DFT results

formula; symmetry; system; theory; remark; result
Cd₄HgSe₂Te₃; Imm2, #44; (100)-plane biaxial strain: -0.5%; PBEsol; -; "strain energy 0.420 meV per atom; mean in-plane normal stress in the tension-positive convention -0.345 GPa"
TiMoS4; P-6m2; -1.5% uniaxial strain along [1-100], other dimensions held; GFN1-xTB (tight binding); doubtful: it relaxed to a cell whose proportions differ from the given one's by over 8%; "strain energy 1.722 meV per atom; uniaxial stress σ (positive in tension) -2.185 GPa"
HfZrS₄; P3̄m1, #164; +2.4% (0001) biaxial strain, out-of-plane dimension fixed; PET-MAD-S 1.6+D3(BJ) (machine-learned potential); -; "strain energy 12.82 meV per atom; mean in-plane normal stress in the tension-positive convention 3.648 GPa"
CoCuAl₅; Cm, #8; +1% (010) biaxial strain, out-of-plane dimension fixed; EAM (force field); -; "strain energy 2.016 meV per atom; mean in-plane normal stress in the tension-positive convention 2.088 GPa"
Fe₃CoPt₃Ni₅; Pmm2, #25; (001)-plane biaxial strain: +3%; PET-OMat-S (machine-learned potential); -; "strain energy 15.70 meV per atom; mean in-plane normal stress in the tension-positive convention 6.428 GPa"
WMoS₃Se; Cm, #8; sheared by +6.75% between the [001] and [010] axes; r2SCAN+D3(BJ); -; "strain energy 23.13 meV per atom; shear stress σs 5.872 GPa"
Mg₃Al₂N₄; C2/c, #15; uniaxial [001] strain of +3%, laterally clamped; PET-MAD-S 1.6 (machine-learned potential); -; "strain energy 6.140 meV per atom; uniaxial stress σ (positive in tension) 6.047 GPa"
TiSiC₂; P6₃mc, #186; (112̄0)-plane biaxial strain: -1.6%; PET-MAD-S 1.6+D3(BJ) (machine-learned potential); -; "strain energy 7.538 meV per atom; mean in-plane normal stress in the tension-positive convention -6.532 GPa"